First-principles data

Calculations on Sc3RuC4 (Immm) with PBEsol yield a crystal density of 5.25 g/cm^3, an energy above the convex hull of competing phases of -125 meV per atom and a DOS at the Fermi level of 0.36 per eV per atom.

Calculations on Ca4PtGa3 (Pmm2) with r2SCAN yield a crystal density of 4.62 g/cm^3, an energy above the convex hull of competing phases of 27 meV per atom, an atomization energy per atom of 3.48 eV/atom and a DOS at the Fermi level of 0.56 per eV per atom.

With r²SCAN+U, we obtain for RbCrUO6 (P21/c) a crystal density of 5.33 g/cm^3 and an energy above the convex hull of competing phases of -35 meV per atom.

With r²SCAN+rVV10, we obtain for As2Se2S (C2/m) a crystal density of 4.76 g/cm^3, an energy above the convex hull of competing phases of 36 meV per atom and an atomization energy per atom of 3.04 eV/atom.

With HSEsol, we obtain for Ca7ZnSc16Se32 (C2/m) a crystal density of 4.37 g/cm^3 and an energy above the convex hull of competing phases of 30 meV per atom.

Calculations on Pr2Pa2O7 (Fd-3m) with r2SCAN yield a crystal density of 8.43 g/cm^3 and an energy above the convex hull of competing phases of 4 meV per atom.

Calculations on HfZr2Ge2 (P4/mbm) with r2SCAN yield a crystal density of 8.73 g/cm^3, an energy above the convex hull of competing phases of -6 meV per atom, an atomization energy per atom of 5.96 eV/atom and a DOS at the Fermi level of 0.72 per eV per atom.

Calculations on Mg8Cd15SnS24 (P1) (NM calculation) with r²SCANh yield a crystal density of 3.89 g/cm^3.